Computed values

Pd cluster with 4 atoms on θ-TaN(0001), the next N sites being fully occupied by NH, most favorable adsorption geometry found, cluster unreacted with the surface | r2SCAN+rVV10 (remark: this method missed its lab check; rests on an intact structure that is metastable against reacting with the surface; the program warned about an electronic state; the slab's magnetism may be an artefact; an idealized termination) | fragmentation energy into adsorbed clusters of 2 and 2 atoms: 2.82 eV
a 4-atom Pt cluster on hydroxylated monoclinic HfO2(-111), with 2.3 terminal OH and 2.3 bridging OH per nm², lowest form found, unreacted with the surface | DFT-PBEsol (remark: the same calculation in r2SCAN+rVV10 missed its lab check; rests on an intact structure that is metastable against reacting with the surface) | fragmentation energy into adsorbed clusters of 2 and 2 atoms: 3.31 eV